compound, space group, system, functional, remark, result
(110) face of molybdenum with a half monolayer of atomic oxygen adsorbed in threefold hollow positions (2×1 periodicity), -, "reaction Mo(CO)6 → Mo(CO)5* + CO*, in-plane cell area 1.12 nm², pressure of the gas 10 Pa", transition-state theory on r2SCAN+rVV10, "this method missed its lab check on sticking probabilities; no saddle was found; the product can fall back, so it assumes a further step that takes 1 s", "common logarithm of the net per-site reaction rate in s⁻¹ at 150 °C, competition from other reactions ignored -1.2; common logarithm of the net per-site reaction rate in s⁻¹ at 250 °C, competition from other reactions ignored -4.0; common logarithm of the net per-site reaction rate in s⁻¹ at 350 °C, competition from other reactions ignored -5.8; common logarithm of the net per-site reaction rate in s⁻¹ at 450 °C, competition from other reactions ignored -7.1"
melt-quenched amorphous InGaZnO₄ (quench rate 270 K/ps), -, "O atom (bonded to 2 In and 2 Zn; 3.59 Å from the defect) at an O vacancy holding one H (charge +1; as H on metal; the missing O was bonded to 1 In and 3 Zn; nearest metals Zn at 1.9 Å, Zn at 2.3 Å, In at 2.6 Å, Zn at 2.9 Å and Ga at 3.2 Å)", HSE06 on r2SCAN geometries, such values missed their lab check; a learned potential made the glass; includes a lasting rearrangement of the glass, nuclear quadrupole coupling constant C_Q of ¹⁷O -2.07 MHz
Ta4N5, I4/m, -, r2SCAN+rVV10//rev-vdW-DF2, not checked against measurements, harmonic formation enthalpy at 298 K relative to solid Ta and gaseous N₂ at 1 bar -1.328 eV per atom
α-cristobalite SiO₂(101) with a single-silanol density of 4.9 × 10^14 cm⁻², -, "etch step (*NH)2(*O)SiF + HF(g) + HF(g) → (*NH)(*O)SiF2···*NH2 + HF(g) (HF adding across the Si-N back bond, with a second HF as the proton's relay; NH in place of two of the site's O neighbours), periodic surface cell, 1.63 nm² in area", RPBE//r2SCAN+rVV10, r2SCAN+rVV10 missed its lab check on barriers; a higher saddle may lie on the way; the saddle covers only a later part of the step, energy barrier from the adsorbed state 0.43 eV; TS energy relative to separated reactants -0.08 eV
AgHf₂, "I4/mmm, #139", r2SCAN-relaxed structure, r2SCAN + Boltzmann transport with a constant mean free path, this method missed its lab check, "ordinary RH at 295 K (H ∥ a, low-field limit, negative if electron-like) 5.53 ×10⁻¹⁰ m³/C; low-field ordinary Hall coefficient RH at 295 K for B ∥ c 2.85 ×10⁻¹⁰ m³/C; orientation-averaged normal Hall coefficient at 295 K (low field, negative for n-type conduction) 4.64 ×10⁻¹⁰ m³/C"
bare W(110) substrate, -, "ordered monolayer of the thiol C7H8S (R-SH → RS* + ½ H2, R = benzyl), grafting density 4.72 molecules/nm², 2 per simulation cell", r2SCAN+rVV10 on rev-vdW-DF2 geometries, not checked against measurements, monolayer formation energy per molecule from the uncoated substrate and the vapor (negative values favorable) -2.95 eV; bare-surface work function Φ0 5.02 eV
"splitting of an adsorbed O₂ molecule into 2 O adatoms on O-precovered Ru(0001), initial O coverage 5.9 nm⁻²", -, slab area 1.02 × 10⁻¹⁴ cm² per cell, harmonic transition-state theory on r2SCAN+rVV10//rev-vdW-DF2, "the same calculation in rev-vdW-DF2 missed its lab check on clean surfaces' barriers; any barrier to entering the layer is left out; no saddle, as the path falls straight to the products", "common logarithm of the reaction probability per surface collision from the gas phase at 300 °C, layer blocking not included 0.0"
pristine TiN(100), -, "3-hexyne adsorbed, 1.16 nm² of surface per supercell", r2SCAN+rVV10, -, d_min(C_molecule–Ti_surface) 2.04 angstrom; largest relative increase in intramolecular C–C bond length on adsorption 9 %; net Bader charge of the adsorbed molecule -0.81 e
reaction ZrCl4* + SiH3* → ZrCl3* + SiH3Cl* on Si-terminated ZrSi2(021) (axes c < a < b), -, -, optB88-vdW//rev-vdW-DF2, this method puts whole depositions too far uphill, "reaction energy relative to isolated adsorbed species, without coadsorbate interactions 0.87 eV"
F-43m GaAs with [Al_Ga] = 1.4×10²¹ cm⁻³ (6.25% of Ga sites), -, "periodically doped with neutral impurities, r2SCAN cell parameters from before doping, excluding SOC", r²SCAN, not checked against measurements, "host-core-aligned shift of the valence band maximum (VBM) with doping -0.030 eV; unfolded weight at the valence band edge Ev 99 %; Al character at the top of the valence band 0.8 %; change in CBM energy due to doping, with the host atom cores as reference 0.068 eV; unfolded weight at the conduction band edge Ec 98 %; Al contribution to the conduction band minimum 1.4 %"
symmetric Σ17 (410) tilt boundary about [001] in diamond-structured C, -, -, r²SCAN, -, maximum interstitial hole radius (hole center to nearest nucleus) 1.81 angstrom
4H-silicon carbide, "P6₃mc, #186", "silicon-site chromium (CrSi), 4H polytype, charge +1, spin 1/2, on the hexagonal site of Si, about C1 symmetry, nucleus: C with 1 Cr at 1.89 Å and 3 Si at 1.91 Å, 1.89 Å from the atom with the most spin", DD-PBE0 on HSE06 geometries, -, carbon-13 contact hyperfine coupling -22.9 MHz; axial component b of the carbon-13 hyperfine tensor (A∥ = a + 2b) 3.02 MHz; integrated spin magnetization in the atom's Voronoi volume -0.038 electrons